DFT results

According to DFT (r2SCAN), Li2Sc6Sb3Te6 (C2/m) has a net magnetic moment of 0.00 μB per atom.
At the r²SCAN+rVV10 level, DyNdCs₂Se₂S₂ (Pm) (remark: 4f moments left out) shows a net magnetic moment of 0.00 μB per atom.
According to hybrid DFT (HSE06), Al₈V₇O₂₇BF (P1) (remark: the magnetic order is undecided) has a net magnetic moment of 0.16 μB per atom.
At the r²SCAN+U+rVV10 level, MnHAsO3 (P-31m) (remark: the magnetic order is undecided) shows a net magnetic moment of 0.14 μB per atom.
According to DFT (r2SCAN), hafnium tungsten carbide (Hf₃WC₄) (Cmmm) has a net magnetic moment of 0.00 μB per atom.
According to DFT (r2SCAN), BaSrV4N8 (P-31m) has a net magnetic moment of 0.00 μB per atom.
According to DFT (r2SCAN), cesium cadmium sulfide (Cs₄Cd₆S₉) (P1) has a net magnetic moment of 0.00 μB per atom.
At the r²SCANh level, CsTh2I5 (P-1) shows a net magnetic moment of 0.00 μB per atom.
At the DFT (r2SCAN) level, NbHfSrBaO₆ (F4̄3m) (remark: the magnetic order is undecided) shows a net magnetic moment of 0.04 μB per atom.
At the DFT (r2SCAN) level, Rb2UO4 (I4/mmm) shows a net magnetic moment of 0.00 μB per atom.
According to hybrid DFT (HSE06), Rb2LiY4CuTa8O28 (C2) has a net magnetic moment of 0.00 μB per atom.
According to DFT (r2SCAN), zirconium gallium nitride (Zr₃Ga₂N₂) (R3̄m) has a net magnetic moment of 0.00 μB per atom.
According to DFT (r2SCAN), scandium niobium phosphide (Sc₃NbP₄) (Pm3̄m) has a net magnetic moment of 0.00 μB per atom.
At the DFT (r2SCAN) level, intermetallic TiNi₇Hg₃ (P3̄) (remark: the magnetic order is undecided) shows a net magnetic moment of 0.24 μB per atom.
At the r²SCAN+rVV10 level, Sn₄Ru₈Ta₃TiSr₂K (P4/mmm) shows a net magnetic moment of 0.00 μB per atom.
At the DFT (r2SCAN) level, intermetallic Pt₂NiGa (P4/mmm) shows a net magnetic moment of 0.22 μB per atom.
According to DFT (r2SCAN), thallium lanthanum tungsten oxide (TlLaW₂O₈) (I4̄) has a net magnetic moment of 0.00 μB per atom.
At the DFT (r2SCAN) level, Co2HfSi (Pnma) (remark: the magnetic order is undecided) shows a net magnetic moment of 0.00 μB per atom.
According to DFT (r2SCAN), AcB₂C (R3̄m) has a net magnetic moment of 0.00 μB per atom.
At the DFT (r2SCAN) level, lithium aluminum vanadium nitride (LiAl₂VN₄) (I4̄2m) shows a net magnetic moment of 0.00 μB per atom.
According to DFT (r2SCAN), WPd3 (P63/mmc) has a net magnetic moment of 0.00 μB per atom.
At the DFT (r2SCAN) level, Rh₄CsGeSiAs (P4/nmm) shows a net magnetic moment of 0.00 μB per atom.
At the r²SCAN+rVV10 level, indium hafnium telluride (In₂HfTe₄) (P3̄m1) shows a net magnetic moment of 0.00 μB per atom.
At the DFT (r2SCAN) level, Cu₁₅Gd₁₆BO₄₈ (C2/m) (remark: the magnetic order is undecided) shows a net magnetic moment of 0.68 μB per atom.
At the DFT (r2SCAN) level, scandium gallium telluride (Sc₂Ga₅Te₂) (I4/mmm) shows a net magnetic moment of 0.00 μB per atom.
According to DFT (r2SCAN), tungsten technetium zinc silicide (W₉Tc₁₁Zn₃Si₃₇) (P4) has a net magnetic moment of 0.00 μB per atom.
At the DFT (r2SCAN) level, Pd₂Nb₃Se₂S₄ (R3m) shows a net magnetic moment of 0.02 μB per atom.
At the r²SCAN+rVV10 level, GaInAg₂Se₂S₂ (C2) shows a net magnetic moment of 0.00 μB per atom.
According to r²SCAN+rVV10, CdPbTeO₆ (P312) has a net magnetic moment of 0.00 μB per atom.
At the DFT (r2SCAN) level, W5Si3 (I4/mcm) shows a net magnetic moment of 0.00 μB per atom.
According to DFT (r2SCAN), thorium iron gallium hydride (ThFeGaH₂) (P6₃/mmc) has a net magnetic moment of 0.54 μB per atom.
At the DFT (r2SCAN) level, In₈Ag₂Sb₄As₃Te₃ (C2) shows a net magnetic moment of 0.00 μB per atom.